1. sulvanite NbCu3Te4 (P-43m): HSE06 (remark: doubtful: it includes the strain energy of another functional's geometry) formation enthalpy -0.41 eV per atom
2. Sn$_{2}$Zn$_{3}$Te$_{2}$O$_{3}$ (P1): PBEsol (remark: doubtful) m$_{e}$* 0.24 m_0
3. Cs$_{2}$NaCrF$_{6}$ (Fm-3m): LDA magnetization M 0.30 μB/atom
4. Sn$_{4}$TeS$_{7}$ (P3m1): r²SCAN+D3(BJ) volume per atom 24.5 Å^3/atom
5. Pd$_{8}$In (I4/mmm): rSCAN near-Fermi-level density of states (DOS, window half-width ≈ 0.2 eV) 1.105 states/eV per atom
6. indium(II) telluride (InTe), atomically thin sheet: LDA average in-plane Young's modulus of the sheet 45.11 N/m
7. SiNH$_{6}$F (R3m): DD-RSH-CAM calculated min. direct gap 9.334 eV
8. Sr$_{2}$Ni$_{3}$O$_{5}$ (Immm): PBEsol formation enthalpy -1.58 eV per atom
9. iron cyanamide (FeCN$_{2}$) (P6$_{3}$/mmc): mBEEF (remark: not the ground state) calculated E$_{gap}$ 0.00 eV
10. Mg$_{2}$HfGeO$_{6}$ (R3), R3-ordered, unlike-pair fraction 54%: r2SCAN formation enthalpy -2.91 eV per atom
11. ZrTa$_{2}$Al$_{4}$ (I4/mmm): SevenNet-0 (machine-learned potential) lowest zone-center optical phonon frequency (negative if imaginary) 26.93 cm^-1
12. PdNb$_{2}$Se$_{6}$ (C2/m): r²SCAN+D3(BJ) near-Fermi-level density of states (DOS, window half-width ≈ 0.2 eV) 0.522 states/eV per atom
13. CuHgF$_{5}$ (C2/m): PBEsol volume per atom 13.7 Å^3/atom
14. Ga5Al3N7As (P3m1): r²SCAN+rVV10 volume per atom 12.5 Å^3/atom
15. Sn$_{2}$Pb$_{3}$Si$_{3}$ (Amm2): r2SCAN volume per atom 31.3 Å^3/atom
16. RbBiS$_{2}$ (R-3m): PBEsol polycrystalline shear modulus in the Voigt-Reuss-Hill approximation 23.68 GPa, E$_{VRH}$ 59.75 GPa, C$_{11}$ 76.33 GPa, C$_{12}$ 21.56 GPa, C$_{13}$ 27.68 GPa